Q: What does r2SCAN+rVV10 give for BaZnSbF in P4/nmm?
A: The formation energy per atom is -2.03 eV per atom.

Q: What does DFT-PBEsol give for BaC6 in P6/mmm?
A: The formation energy per atom is -0.15 eV per atom.

Q: What does DFT-r2SCAN give for YIr2Ge2 in I4/mmm?
A: The formation energy per atom is -0.83 eV per atom.

Q: What does r2SCAN+rVV10 give for CsAsSe2 in P21/c?
A: The formation energy per atom is -0.72 eV per atom.

Q: What does r2SCAN+rVV10 give for CaB2O4 in Pbcn?
A: The formation energy per atom is -2.95 eV per atom.
In experiments on CaB2O4 (Pbcn), the formation enthalpy is -2031 kJ/mol, or -3.0071 eV/atom (298 K).

Q: What does r2SCAN+U give for LiCrF6 in R-3?
A: The formation energy per atom is -2.56 eV per atom.

Task: estimate the r2SCAN+D4 result for SiBrCl in P2_1/m.
Answer: formation energy per atom -0.94 eV per atom

Task: estimate the r2SCAN+rVV10 result for YbBr2 (ytterbium(II) bromide) in Pnnm.
Answer: formation energy per atom -2.17 eV per atom

Q: What does r2SCAN+rVV10 give for ordered In0.25Ga0.75Te0.25Se0.75 in R3m?
A: The formation energy per atom is -0.59 eV per atom.

Task: estimate the r2SCAN+rVV10 result for Sr2LaN2 in P-3m1.
Answer: formation energy per atom -1.06 eV per atom

Task: estimate the DFT-r2SCAN result for NbPtSi in Pnma.
Answer: formation energy per atom -0.86 eV per atom

Q: What does r2SCAN+rVV10 give for Cs2NiP2 in Cmcm?
A: The formation energy per atom is -0.61 eV per atom.